First-principles data

ordered AlP₀.₈As₀.₂ [I4̄, #82], (100) surface plane, 13.1 Å film by DFT (PBEsol) => surface energy per unit area 1.53 J/m²
Ta2Co [I4/mcm], (101) surface, 5.8 Å film by PET-MAD-S 1.6 (machine-learned potential) => surface energy per unit area 3.01 J/m²
BeZn2S2Se [P3m1], (11-20) surface, 7.5 Å film by PET-OMat-S (machine-learned potential) => surface energy per unit area 0.26 J/m²
Au [Fm-3m], (110) surface, 4.3 Å film by DFT (PBEsol) => surface energy per unit area 1.29 J/m²; vs experiment: Au (Fm-3m): mean surface energy = 1.4 J/m² (solid-vapor)
AgBiS2 [R-3m], (11-20) surface, 8.3 Å film by DFT (PBEsol) => surface energy per unit area 0.23 J/m²
hcp Pd [P6₃/mmc, #194], (0001) surface plane, 18.5 Å film by DFT (PBE) => surface energy per unit area 1.25 J/m²; vs experiment: Pd (fcc, Fm-3m): mean surface energy = 2.1 J/m²
Ti [Fm3̄m, #225], (110) surface plane, 7.2 Å film by DFT (PBE) (remark: doubtful: it includes the strain energy of another functional's geometry) => surface energy per unit area 1.88 J/m²; vs experiment: Ti (phase not stated): mean surface energy = 1.7 J/m² (high temperature, printed temperature unit doubtful)
antifluorite K₂Te, (111) surface plane, 9.5 Å film by DFT (PBE) => surface energy per unit area 0.14 J/m²
aluminum boride (AlB₂) [P6/mmm, #191], (112̄0) surface plane, 4.5 Å film by rev-vdW-DF2 (remark: doubtful: it includes the strain energy of another functional's geometry) => surface energy per unit area 2.38 J/m²
AuAlTe2 [R3m], (11-20) surface, 8.9 Å film by revPBE+D3(BJ) (remark: doubtful: it includes the strain energy of another functional's geometry) => surface energy per unit area 0.25 J/m²
titanium palladium germanide (TiPdGe) [P6̄2m, #189], (101̄0) surface plane, 9.6 Å film by DFT (PBE) => surface energy per unit area 1.71 J/m²
InAlB2Sb4 [Cm], (010) surface, 4.0 Å film by DFT (PBEsol) => surface energy per unit area 0.39 J/m²
ZrSSe [Imma, #74], (110) surface plane, 10.7 Å film by DFT (PBE) => surface energy per unit area 0.41 J/m²
Na3As-type Na₃Sb, (0001) surface plane, 19.1 Å film by r2SCAN meta-GGA => surface energy per unit area 0.30 J/m²
ordered Cd₀.₇₅Zn₀.₂₅S₀.₅Se₀.₅ [R3m, #160], (112̄0) surface plane, 4.1 Å film by DFT (PBEsol) => surface energy per unit area 0.28 J/m²
ordered Mg₀.₇₅Cd₀.₂₅ [Pm3̄m, #221], (111) surface plane, 7.5 Å film by SevenNet-0 (machine-learned potential) => surface energy per unit area 0.50 J/m²